{"formula": "BaIrP", "sg": "Cmce", "case": "(001) surface, 11.5 Å film", "xc": "hybrid DFT (HSE06)", "remark": "doubtful: it includes the strain energy of another functional's geometry", "γ_surf [J m-2]": 1.4}
{"formula": "BaNiSn", "sg": "P2₁3", "xc": "DFT (r2SCAN)", "atomic volume [Å³ per atom]": 28}
{"formula": "Ni₂AuCu", "sg": "P4mm", "case": "(110) surface, film thickness 3.8 Å", "xc": "HSEsol", "remark": "doubtful", "work function Φ [eV]": 4.8}
{"formula": "huntite-type ErAl₃B₄O₁₂", "case": "neutral B vacancy defect (site 2 of 2), 40-atom simulation cell", "xc": "DFT (PBEsol)", "mean radial shift ⟨Δr⟩ of the defect's first neighbours (negative if inward) [angstrom]": 0.064, "greatest distance moved by any host atom [angstrom]": 0.162}